In experiments on BaAl2O4 (P63), the band gap is 5.8 eV (approximate). Calculations on barium aluminum oxide (BaAl$_2$O$_4$) (C2) with DD-RSH-CAM yield a computed band gap E$_g$ of 7.79 eV.

With mBEEF, we obtain for Ga$_4$Bi$_3$Sb (P$\bar{4}$3m) a computed band gap E$_g$ of 0.00 eV.